Simulation summary

crystal	space group	case	functional	result	expt.
hexagonal LaAl	P6₃/mmc	on the lattice of SrAl	HSE06	density of states N(E) averaged over approximately E_F ± 0.2 eV 1.295 states/eV per atom	-
trigonal AgCuBr₆	P312	-	HSE06	ΔE_f 0.03 eV/atom	-
AgZnScSe3	Cm	-	HSE06	average of the 4 shortest interatomic distances from the Sc site 2.573 angstrom	-
Pd2Si	Immm	-	optB88-vdW	theoretical energy gap 0.00 eV	Pd2Si (P-62m): band gap = 0 eV (a metal, no gap)
tetragonal RuCu₄Al₅	P4/mmm	-	optB88-vdW	density of states N(E) averaged over approximately E_F ± 0.2 eV 0.210 states/eV per atom	-
NaLi3HfS4	P-43m	-	PBEsol	maximum phonon frequency at Γ (simulation cell) 438.7 cm-1; VRH Poisson's ratio 0.320; speed of sound (longitudinal, polycrystalline) 3.622 km s⁻¹; transverse sound velocity v_t of the polycrystalline aggregate 1.862 km s⁻¹; Debye characteristic temperature from elastic data 215.4 K	-
GaGe2SbSe5	P3m1	-	HSE06	theoretical energy gap 0.00 eV	-
hexagonal Mo₂P₃	P-6m2	+1.5% biaxial strain in the (0001) plane	PBEsol	density of states N(E) averaged over approximately E_F ± 0.2 eV 0.217 states/eV per atom; strain energy 5.621 meV/atom; ⟨σ_∥⟩ (tension positive) 3.826 GPa	-
hexagonal CaNi₃Al₂	P6/mmm	-	GAM	mean atomic volume 15.3 Å3/atom	-
cubic Ru₇Pd	Im-3m	-	HSE06	ΔE_f 0.73 eV/atom	-
tetragonal ErFe₂Si₂	I4/mmm	-2% biaxial strain in the (001) plane	WC	electron spin polarization in an energy window around E_F -70.11 %; largest atomic spin magnetic moment 2.565 μ_B	-
orthorhombic BaCaAu₄Si₄	Cmmm	-	r²SCAN	min. optical phonon freq. at Γ (imag. as negative) 17.74 cm-1	-
rhombohedral NaIrF₆	R-3	+3% uniaxial strain along [1-100], other dimensions held	r²SCAN	σ (uniaxial, tension positive) 0.314 GPa	-
Fr2CuAgTiS4	C222	-	HSE06	theoretical direct band gap 3.208 eV	-
Au2AgAl	Cmmm	on the lattice of Au2AgZn	PBEsol	density of states N(E) averaged over approximately E_F ± 0.2 eV 0.307 states/eV per atom; average Fermi velocity 9.164 10⁵ m/s; orientationally averaged unscreened plasma frequency 7.414 eV; direction-averaged ρλ 9.932 10⁻¹⁶ Ω m²	-
trigonal ordered Hg₀.₅Cd₀.₅S	P3m1	-	PBEsol	theoretical direct band gap 0.164 eV	-